DFT results

Ir5Rh4Co(110) slab in #123, 7.6 Å thick layer; r2SCAN (remark: doubtful); surface energy γ: 2.9 J/m²
Mn5Co2(110) slab in #15, 7.9 Å thick layer; MEAM (force field); surface energy γ: 1.7 J/m²